{"formula": "SrTa4O11", "sg": "P6_322", "case": "Mg atom occupying a Ta lattice site (site 2 of 2), 1 in 8", "xc": "PBEsol", "net magnetic moment of the simulation cell (spin only) [Bohr magnetons]": 3, "largest on-site spin moment [Bohr magnetons]": 0.636}
{"formula": "MgPbF6", "sg": "R-3", "case": "Bi atom occupying a Pb lattice site, 1 in 4", "xc": "TM", "net magnetic moment of the simulation cell (spin only) [Bohr magnetons]": 1, "largest on-site spin moment [Bohr magnetons]": 0.250}
{"formula": "KHgC3N3S3", "sg": "P2_1/m", "case": "B atom occupying a C lattice site (site 3 of 3), 1 in 12", "xc": "PBEsol", "net magnetic moment of the simulation cell (spin only) [Bohr magnetons]": 1, "largest on-site spin moment [Bohr magnetons]": 0.265}
{"formula": "KAuTe2", "sg": "P4/mbm", "case": "Sb atom occupying a Te lattice site, 1 in 16", "xc": "BEEF-vdW", "net magnetic moment of the simulation cell (spin only) [Bohr magnetons]": 1, "largest on-site spin moment [Bohr magnetons]": 0.249}
{"formula": "AlPSe3", "sg": "C2/m", "case": "neutral Se antisite on the P site, 30-atom cell", "xc": "r2SCAN+D3(BJ)", "remark": "doubtful", "net magnetic moment of the simulation cell (spin only) [Bohr magnetons]": 1, "largest on-site spin moment [Bohr magnetons]": 0.213}
{"formula": "CsCeCdSe3", "sg": "Cmcm", "case": "Ba atom occupying a Cs lattice site, 1 in 6", "xc": "HSE06", "remark": "doubtful: the k-mesh, or the interpolation on it, may be too coarse", "net magnetic moment of the simulation cell (spin only) [Bohr magnetons]": 5, "largest on-site spin moment [Bohr magnetons]": 0.989}
{"formula": "CaLa2RuO6", "sg": "P21/c", "case": "Sn substituting for Ca, 1 in 4", "xc": "LDA", "net magnetic moment of the simulation cell (spin only) [Bohr magnetons]": 5.998, "largest on-site spin moment [Bohr magnetons]": 1.262}
{"formula": "ZrCoCu4", "sg": "F-43m", "case": "neutral vacant Co site, 24-atom cell", "xc": "PBEsol", "remark": "doubtful", "net magnetic moment of the simulation cell (spin only) [Bohr magnetons]": 1.385}
{"formula": "KNaGdTaO5", "sg": "P4/nmm", "case": "N substituting for O (6-fold site), 1 in 20", "xc": "PBEsol", "remark": "doubtful", "net magnetic moment of the simulation cell (spin only) [Bohr magnetons]": 28.76, "largest on-site spin moment [Bohr magnetons]": 6.876}
{"formula": "Ag4CdGe2S7", "sg": "Cc", "case": "As substituting for S (site 2 of 7), 1 in 14", "xc": "r2SCAN+D3(BJ)-ATM", "net magnetic moment of the simulation cell (spin only) [Bohr magnetons]": 1, "largest on-site spin moment [Bohr magnetons]": 0.283}
{"formula": "MgZn2WO6", "sg": "R3", "case": "Cu atom occupying a Zn lattice site (3-fold site), 1 in 8", "xc": "PBEsol", "net magnetic moment of the simulation cell (spin only) [Bohr magnetons]": 1, "largest on-site spin moment [Bohr magnetons]": 0.532}
{"formula": "Ni3In", "sg": "P63/mmc", "case": "Cd substituting for In, 1 in 6", "xc": "r2SCAN", "remark": "doubtful", "net magnetic moment of the simulation cell (spin only) [Bohr magnetons]": 5.454}
{"formula": "LaFe4Al8", "sg": "I4/mmm", "case": "neutral Al vacancy (10-fold site), 26-atom cell", "xc": "HISS", "remark": "doubtful", "net magnetic moment of the simulation cell (spin only) [Bohr magnetons]": 20.59}
{"formula": "Ga2S2Te", "sg": "I41md", "case": "Ca substituting for Ga, 6.25% Ca", "xc": "PBEsol", "remark": "doubtful: the moment doesn't fit the electron count, so bands are partly filled on this k-mesh", "net magnetic moment of the simulation cell (spin only) [Bohr magnetons]": 0.750, "largest on-site spin moment [Bohr magnetons]": 0.180}
{"formula": "NiTl2OsO6", "sg": "Fm-3m", "case": "neutral vacant Tl site, 40-atom cell", "xc": "SOGGA", "remark": "not the ground state; doubtful: the moment doesn't fit the electron count, so bands are partly filled on this k-mesh", "net magnetic moment of the simulation cell (spin only) [Bohr magnetons]": 8.404, "largest on-site spin moment [Bohr magnetons]": 1.617}
{"formula": "Sn5Si7", "sg": "Pmm2", "case": "neutral Si vacancy (site 4 of 7), 24-atom cell", "xc": "LDA", "net magnetic moment of the simulation cell (spin only) [Bohr magnetons]": 0.000, "largest on-site spin moment [Bohr magnetons]": 0.000}